DFT results

* hexagonal GaMg3 in P-6m2, (11-20)-oriented surface, thickness t = 7.9 Å: OFR2 work function 3.6 eV
* rhombohedral HfCuNS in R-3m: r²SCAN lattice constant a 3.634 Å, lattice constant c 29.39 Å, density 8.538 g/cm³, mean distance to the nearest neighbour 2.233 Å, shortest distance between two atoms 2.140 Å